DFT results

When the (010) surface plane of ordered AlP0.8As0.2 (Cm, #8) (thickness t = 5.8 Å) is calculated with TM (remark: doubtful: it includes the strain energy of another functional's geometry), the surface energy per unit area is 1.05 J m-2.
When the (11-20) surface plane of Au1 P1 Sr1 (P63/mmc, #194) (thickness t = 4.3 Å) is calculated with PET-OMat-S (machine-learned potential), the surface energy per unit area is 0.70 J m-2.
When the (110) surface of HfZrMoZn (P4mm) (4.8 Å film) is calculated with r2SCAN+SOC (remark: doubtful: it includes the strain energy of another functional's geometry), the surface energy per unit area is 1.91 J m-2.
We ran SevenNet-0 (machine-learned potential) on the (001) surface of MgTbNi (Cmcm) (5.9 Å film) and found that its surface energy per unit area is 0.90 J m-2.
We ran PBEsol on the (010) surface plane of Mg1 P1 Pd3 (P21/m, #11) (thickness t = 7.8 Å) and found that its surface energy per unit area is 1.22 J m-2.
When the (010) surface plane of C5 Ta4 Ti1 (Immm, #71) (thickness t = 8.8 Å) is calculated with vdW-DF-C09 (remark: doubtful: it includes the strain energy of another functional's geometry), the surface energy per unit area is 2.15 J m-2.
When the (110) surface of TiPdZn2 (F-43m) (4.3 Å film) is calculated with r²SCAN, the surface energy per unit area is 1.55 J m-2.
When the (001) surface plane of Ag2 Au8 Cr1 (P-1, #2) (thickness t = 22.7 Å) is calculated with optPBE-vdW (remark: not the ground state; doubtful: it includes the strain energy of another functional's geometry), the surface energy per unit area is 1.06 J m-2.